LaMgIr2Ge2 [P-3m1, no. 164] | DFT (r2SCAN) | ρλ product along the least favorable axis 26.6 ×10⁻¹⁶ Ω m²
Fr2BePo2 [Ibam] | r²SCAN+rVV10 | atomic volume 43.5 A^3/atom